DFT results

Rh4Fe3Li (Im-3m), neutral vacant iron site, Fe-rich regime by r2SCAN → ΔE_f 2.86 eV
AlPtNb (F-43m), neutral vacant aluminum site, Al-rich regime by r2SCAN → ΔE_f 4.35 eV
Nb7Ba8O24 (P3m1), neutral vacant oxygen site, O-rich regime by r2SCAN → ΔE_f 4.86 eV
Al12Ir13Si16 (Pm-3m), neutral vacant iridium site, Ir-rich regime by PBEsol → ΔE_f 0.48 eV
Be49C17N10 (Cm), neutral N vacancy, N-rich by r2SCAN → ΔE_f 5.43 eV
Pa2UTa3C6 (P63/mcm), neutral C vacancy, C-rich by r2SCAN → ΔE_f 2.06 eV
W2Sr3O9 (C2/c), neutral vacant oxygen site, O-rich regime by HSE06 → ΔE_f 5.16 eV
K12Hg2BiTe5 (R-3m), neutral Te vacancy, Te-rich by r2SCAN+rVV10 → ΔE_f 3.93 eV